Calculated properties

transition-state theory on r2SCAN+rVV10 predicts that the reaction Mo(PhEt)(PhEt·H)* + H2 → MoH(PhEt)* + PhEt·H2 on amorphous Al2O3 with 7.2 OH per nm², carrying the product of O-H* + Mo(PhEt)2 → O-Mo(PhEt)(PhEt·H)* (2.22 nm² cell, gas at 10 Pa) (remark: not checked against measurements; one patch of a glass that a learned potential made; the slab has a lower form; with estimated vibrations) has an E_a for desorption of the gaseous product (Arrhenius, 250 °C) of 1.15 eV, a log10 of the prefactor of desorption of the gaseous product in s⁻¹ at 250 °C of 19.5 and a log10 of the desorption rate constant of the gaseous product in s⁻¹ at 250 °C of 8.4.

transition-state theory on optB88-vdW//r2SCAN+rVV10 gives the reaction Ru(dmbd)(CO)3 → Ru(dmbd)(CO)2* + CO (Ru(dmbd)(CO)3 = tricarbonyl(2,3-dimethylbutadiene)ruthenium) on TiN(111) slab with NH groups filling all the positions that would continue the N sublattice (0.93 nm² cell, gas at 10 Pa) (remark: not checked against measurements; a product has no bond to the surface, and might desorb) an E_a for desorption of the gaseous product (Arrhenius, 250 °C) of 0.19 eV and a log10 of the desorption rate constant of the gaseous product in s⁻¹ at 250 °C of 12.0.

transition-state theory on HSE06-D3(BJ)//r2SCAN+rVV10 gives the reaction O-H* + MoCl5 → O-MoCl4* + HCl (with that O pulled off the surface) on hydroxylated monoclinic HfO2(-111) slab with a terminal OH density of 2.3 nm⁻² and a bridging OH density of 2.3 nm⁻² (1.31 nm² cell, gas at 10 Pa) (remark: not checked against measurements; other bonds change too; with estimated vibrations) an E_a for desorption of the gaseous product (Arrhenius, 250 °C) of 0.38 eV and a log10 of the desorption rate constant of the gaseous product in s⁻¹ at 250 °C of 11.5.

transition-state theory on HSE06-D3(BJ)//r2SCAN+rVV10 predicts that the reaction O-H* + Mn(iPr-amd)2 → O-Mn(iPr-amd)* + HiPr-amd (Mn(iPr-amd)2 = bis(N,N'-diisopropylacetamidinato)manganese) at a full inhibitor layer of (dimethylamino)trimethylsilane (bound by SiMe3(NMe2) + H* → SiC3H9* + C2H7N; 0.7 per nm²) on methyl-terminated amorphous SiO2 with residual OH (2.8 Si-CH3 and 1.4 OH per nm²), a model of SiOCH (1.45 nm² cell, gas at 10 Pa) (remark: not checked against measurements; one patch of a glass that a learned potential made; the slab may have a lower form; with estimated vibrations) has an E_a for desorption of the gaseous product (Arrhenius, 250 °C) of 1.72 eV and a log10 of the desorption rate constant of the gaseous product in s⁻¹ at 250 °C of 3.2.

transition-state theory on rev-vdW-DF2//r2SCAN+rVV10 predicts that the reaction RuEt(CO)2* + H2 → RuH(CO)2* + C2H6 on hydroxylated monoclinic ZrO2(-111), with 4.5 bridging OH per nm², carrying the product of O-H* + RuCpEt(CO)2 → O-RuEt(CO)2* + CpH (1.33 nm² cell, gas at 10 Pa) (remark: not checked against measurements; the reference surface relaxed to a lower form) has an E_a for desorption of the gaseous product (Arrhenius, 250 °C) of 0.17 eV and a log10 of the desorption rate constant of the gaseous product in s⁻¹ at 250 °C of 12.6.

transition-state theory on rev-vdW-DF2//r2SCAN+rVV10 gives the reaction [C4H9O3P]H* + Hf(NMe2)4 → [C4H9O3P]Hf(NMe2)3* + HNMe2 (Hf(NMe2)4 = tetrakis(dimethylamido)hafnium) at a full inhibitor layer of butylphosphonic acid (bound by BuPO3H2 + OH* → PC4H10O3* + H2O; 3.4 per nm²) on model native oxide of Mo: a-MoO3, 4.1 OH nm⁻² (1.46 nm² cell, gas at 10 Pa) (remark: not checked against measurements; a chelated product may be lower; an upper limit; its electronic state is in doubt; may be too low, as electrons probably enter the slab's coarsely sampled conduction band; one patch of a glass that a learned potential made; with estimated vibrations) an E_a for desorption of the gaseous product (Arrhenius, 250 °C) of 0.60 eV and a log10 of the desorption rate constant of the gaseous product in s⁻¹ at 250 °C of 9.2.

transition-state theory on ωB97M-V//r2SCAN+rVV10 gives the reaction C2H5O* + H2 → EtOH + H* at a full inhibitor layer of ethanol (bound by EtOH + OH* → C2H5O* + H2O; 4.7 per nm²) on amorphous Ta2O5 with 4.7 OH/nm² (1.27 nm² cell, gas at 10 Pa) (remark: r2SCAN+rVV10 missed its lab check on layers' densities and losses; one patch of a glass that a learned potential made; the slab has a lower form; with estimated vibrations) an E_a for desorption of the gaseous product (Arrhenius, 250 °C) of 0.64 eV and a log10 of the desorption rate constant of the gaseous product in s⁻¹ at 250 °C of 11.7.

transition-state theory on optB88-vdW//r2SCAN+rVV10 gives the reaction N-H* + Hf(NEtMe)4 → N-Hf(NEtMe)3* + HNEtMe (Hf(NEtMe)4 = tetrakis(ethylmethylamido)hafnium) on a-Si3N4 surface at coverages of 4.3 nm⁻² for F and 4.3 nm⁻² for NH (1.16 nm² cell, gas at 10 Pa) (remark: not checked against measurements; its edge-sharing tetrahedra may be unusually reactive; one patch of a glass that a learned potential made; the slab has a lower form; with estimated vibrations) an E_a for desorption of the gaseous product (Arrhenius, 250 °C) of 0.56 eV and a log10 of the desorption rate constant of the gaseous product in s⁻¹ at 250 °C of 8.0.

transition-state theory on r2SCAN+rVV10 predicts that the reaction C6H6N* + H2O → aniline + OH* at a full inhibitor layer of aniline (bound by aniline → C6H6N* + H*; 4.5 per nm²) on clean C54-TiSi2(001) (1.57 nm² cell, gas at 10 Pa) (remark: this method missed its lab check on layers' densities and losses; the slab has a lower form) has an E_a for desorption of the gaseous product (Arrhenius, 250 °C) of 1.52 eV, a log10 of the prefactor of desorption of the gaseous product in s⁻¹ at 250 °C of 18.4 and a log10 of the desorption rate constant of the gaseous product in s⁻¹ at 250 °C of 3.7.

transition-state theory on r2SCAN+rVV10 predicts that the reaction Ru(PhEt)(Et-chd) → Ru(PhEt)* + Et-chd (Ru(PhEt)(Et-chd) = (1-ethyl-1,4-cyclohexadiene)(ethylbenzene)ruthenium) on Si(100)-(2×1):Cl with one Cl per dimer atom (1.18 nm² cell, gas at 10 Pa) (remark: not checked against measurements) has an E_a for desorption of the gaseous product (Arrhenius, 250 °C) of 0.41 eV, a log10 of the prefactor of desorption of the gaseous product in s⁻¹ at 250 °C of 16.5 and a log10 of the desorption rate constant of the gaseous product in s⁻¹ at 250 °C of 12.6.

transition-state theory on rev-vdW-DF2//r2SCAN+rVV10 gives the reaction [C2H3O2]* + Ru(acac)2(CO)2 → [C2H3O2]Ru(acac)2(CO)* + CO (Ru(acac)2(CO)2 = bis(acetylacetonato)dicarbonylruthenium) at a full inhibitor layer of acetic acid (bound by AcOH → C2H3O2* + ½ H2; 7.6 per nm²) on clean Ru(0001) surface (1.57 nm² cell, gas at 10 Pa) (remark: not checked against measurements; with estimated vibrations) an E_a for desorption of the gaseous product (Arrhenius, 250 °C) of 0.34 eV and a log10 of the desorption rate constant of the gaseous product in s⁻¹ at 250 °C of 12.1.

transition-state theory on r2SCAN+rVV10 predicts that the reaction C3H9OSi* + H2O → C3H10OSi + OH* at a full inhibitor layer of (dimethylamino)trimethylsilane (bound by SiMe3(NMe2) + H* → SiC3H9* + C2H7N; 2.8 per nm²) on wurtzite-type CoO(0001) surface with a bridging OH coverage of 5.7 nm⁻² (model of the native oxide of Co) (1.40 nm² cell, gas at 10 Pa) (remark: this method missed its lab check on layers' densities and losses) has an E_a for desorption of the gaseous product (Arrhenius, 250 °C) of 1.01 eV, a log10 of the prefactor of desorption of the gaseous product in s⁻¹ at 250 °C of 18.8 and a log10 of the desorption rate constant of the gaseous product in s⁻¹ at 250 °C of 9.0.

transition-state theory on optB88-vdW//r2SCAN+rVV10 predicts that the reaction [C3H2N2]H* + MoCl5 → [C3H2N2]MoCl4* + HCl at a full inhibitor layer of imidazole (bound by imidazole → C3H3N2* + ½ H2; 6.1 per nm²) on bare W(110) (1.48 nm² cell, gas at 10 Pa) (remark: not checked against measurements; each molecule is taken to wait as the bound ion; with estimated vibrations) has an E_a for desorption of the gaseous product (Arrhenius, 400 °C) of 0.44 eV and a log10 of the desorption rate constant of the gaseous product in s⁻¹ at 400 °C of 12.8.

transition-state theory on HSE06-D3(BJ)//r2SCAN+rVV10 predicts that the reaction C4H10O3P* + H2O → BuPO3H2 + OH* at a full inhibitor layer of butylphosphonic acid (bound by BuPO3H2 + OH* → PC4H10O3* + H2O; 1.4 per nm²) on W native oxide, modeled as a-WO3 with 4.1 OH/nm² (1.46 nm² cell, gas at 10 Pa) (remark: r2SCAN+rVV10 missed its lab check on layers' densities and losses; one patch of a glass that a learned potential made; with estimated vibrations) has an E_a for desorption of the gaseous product (Arrhenius, 250 °C) of 1.19 eV and a log10 of the desorption rate constant of the gaseous product in s⁻¹ at 250 °C of 7.8.

transition-state theory on r2SCAN+rVV10 predicts that the reaction Ru(C6H6)(chd·H)* + H2 → RuH(C6H6)* + chd·H2 on a-TiO2/O-Ru(C6H6)(chd·H)* with 4.1 OH nm⁻², formed via O-H* + Ru(C6H6)(chd) → O-Ru(C6H6)(chd·H)* (1.46 nm² cell, gas at 10 Pa) (remark: not checked against measurements; one patch of a glass that a learned potential made) has an E_a for desorption of the gaseous product (Arrhenius, 250 °C) of 0.54 eV, a log10 of the prefactor of desorption of the gaseous product in s⁻¹ at 250 °C of 16.6 and a log10 of the desorption rate constant of the gaseous product in s⁻¹ at 250 °C of 11.4.

transition-state theory on rev-vdW-DF2//r2SCAN+rVV10 predicts that the reaction C5H7N2* + H2 → IMe + H* at a full inhibitor layer of 1,3-dimethylimidazol-2-ylidene (bound by IMe → C5H7N2* + ½ H2; 3.4 per nm²) on clean Cu(111) surface (1.48 nm² cell, gas at 10 Pa) (remark: r2SCAN+rVV10 missed its lab check on layers' densities and losses) has an E_a for desorption of the gaseous product (Arrhenius, 250 °C) of 1.03 eV and a log10 of the desorption rate constant of the gaseous product in s⁻¹ at 250 °C of 8.2.

transition-state theory on optB88-vdW//r2SCAN+rVV10 gives the reaction Mo(CO)6 → Mo(CO)5* + CO on GaN(0001), with OH on three in four of the top Ga atoms and H2O on the rest (1.05 nm² cell, gas at 10 Pa) (remark: not checked against measurements; the polar slab has an unscreened field; the slab has a lower form) an E_a for desorption of the gaseous product (Arrhenius, 250 °C) of 0.15 eV and a log10 of the desorption rate constant of the gaseous product in s⁻¹ at 250 °C of 12.4.

transition-state theory on rev-vdW-DF2//r2SCAN+rVV10 predicts that the reaction O-H* + Ru(EtCp)2 → O-Ru(EtCp)* + EtCpH (Ru(EtCp)2 = bis(ethylcyclopentadienyl)ruthenium) at a full inhibitor layer of (dimethylamino)trimethylsilane (bound by SiMe3(NMe2) + H* → SiC3H9* + C2H7N; 2.3 per nm²), less one molecule per cell, on hydroxylated rutile SnO2(110) surface, terminal OH density 4.7 nm⁻² and bridging OH density 4.7 nm⁻² (1.29 nm² cell, gas at 10 Pa) (remark: not checked against measurements; sensitive to the slab's thickness; with estimated vibrations) has an E_a for desorption of the gaseous product (Arrhenius, 250 °C) of 1.50 eV and a log10 of the desorption rate constant of the gaseous product in s⁻¹ at 250 °C of 2.9.

transition-state theory on HSE06-D3(BJ)//r2SCAN+rVV10 predicts that the reaction O-H* + Hf(NEtMe)4 → O-Hf(NEtMe)3* + HNEtMe (Hf(NEtMe)4 = tetrakis(ethylmethylamido)hafnium) on hydroxylated w-ZnO(0001) with 5.6 bridging OH nm⁻² (1.08 nm² cell, gas at 10 Pa) (remark: not checked against measurements; other bonds change too; the polar slab has an unscreened field; with estimated vibrations) has an E_a for desorption of the gaseous product (Arrhenius, 250 °C) of 0.50 eV and a log10 of the desorption rate constant of the gaseous product in s⁻¹ at 250 °C of 11.2.